Within TASK, Mg4SnS4Te (R3m) is found to have an electron band mass of 1.23 m0.

cubic MgHfIrAl (F-43m) was studied in HSE03, where its electron band mass equals 1.14 m0.

Within r²SCAN, cubic Ba2GaSbO6 (Fm-3m) is found to have an electron band mass of 0.18 m0.

Within r²SCAN, rhombohedral K2BaSrI6 (R3) is found to have an electron band mass of 0.35 m0.

Within r²SCAN, monoclinic Sr2AlGeP (P21/m) (remark: doubtful: the gap is so narrow that the bands may be inverted) is found to have an electron band mass of 0.45 m0.

Within vdW-DF2, rhombohedral NaSr2LiCl6 (R3) is found to have an electron band mass of 0.42 m0.

Within PBEsol, tetragonal NaKS (P4/nmm) is found to have an electron band mass of 0.29 m0.

Within r²SCAN, monoclinic NaHSe (P21/m) is found to have an electron band mass of 0.30 m0.

orthorhombic BaZnMgTe3 (Cmcm) was studied in r²SCAN, where its electron band mass equals 0.22 m0.

CuAgN2C2O2 (C2/m) was studied in r²SCAN+D3(BJ), where its electron band mass equals 1.20 m0.

Within optB88-vdW, rhombohedral Ag2TeI6 (R-3) (remark: doubtful) is found to have an electron band mass of 0.99 m0.

orthorhombic InSbS3 (Cmc21) was studied in rVV10, where its electron band mass equals 0.32 m0.

rhombohedral ScBi3S6 (R-3) was studied in PBEsol, where its electron band mass equals 0.43 m0.

Ge4SSe2Te (Cmmm) was studied in HISS (remark: doubtful: the gap is so narrow that the bands may be inverted), where its electron band mass equals 0.10 m0.

tetragonal B7NAs6 (I-4m2) was studied in GFN1-xTB (tight binding), where its electron band mass equals 0.31 m0.

monoclinic Ca3La3As2PS3 (Cm) was studied in TASK (remark: doubtful), where its electron band mass equals 0.39 m0.